DFT results

| compound | space group | functional | real part of the dielectric function at 633 nm | Im(ε) at 633 nm |
|---|---|---|---|---|
| orthorhombic Zn₂CuMg₂ | Cmc2₁ | DFT-r2SCAN | -25 | 22 |